{"formula": "slab model of the orthorhombic Pca21 Hf0.5Zr0.5O2 (111) surface (free-standing, 6 cation layers)", "case": "polar axis c, Hf and Zr in alternate planes, with 1 × (OH⁻ added on the positive face and H⁺ added on the negative face), doped with 1 La for Hf and 1 interstitial H per 45 Å² cell, dopants in the outermost cation layer at the polarization's negative face", "xc": "LDA on r²SCAN+rVV10 geometries", "remark": "the same calculation in r2SCAN+rVV10 missed its lab check", "E_seg(La) relative to mid-slab sites (negative if the segregated site is preferred) [eV per La]": -2.139}
{"formula": "unsupported 6-cation-layer HfO2 (-111) slab cleaved from the monoclinic P21/c phase", "case": "with 2 H2O taken up on each face, doped with 1 La for Hf and 1 interstitial H per 44 Å² cell, dopants in the outermost cation layer", "xc": "r²SCAN+rVV10", "remark": "this method missed its lab check", "E_seg(La) relative to mid-slab sites (negative if the segregated site is preferred) [eV per La]": -1.696}
{"formula": "free-standing wurtzite (P6_3mc) AlN(10-10) slab with 6 cation layers", "case": "3×2 cell, bare, doped with 1 La for Al per 92 Å² cell, dopants in the outermost cation layer", "xc": "PBEsol on r²SCAN+rVV10 geometries", "remark": "the same calculation in r2SCAN+rVV10 missed its lab check", "E_seg(La) relative to mid-slab sites (negative if the segregated site is preferred) [eV per La]": -3.921}
{"formula": "freestanding ZrO2 membrane with (001) faces and 6 cation layers, derived from the antipolar orthorhombic Pbca polymorph", "case": "indexed on a 10.1 × 5.3 × 5.1 Å cell, bare, doped with 2 La for Zr and 1 O vacancy per 53 Å² cell, dopants in the second cation layer", "xc": "LDA on r²SCAN+rVV10 geometries", "remark": "the same calculation in r2SCAN+rVV10 missed its lab check; the doped film is only metastable with the dopants in the middle", "E_seg(La) relative to mid-slab sites (negative if the segregated site is preferred) [eV per La]": -0.639}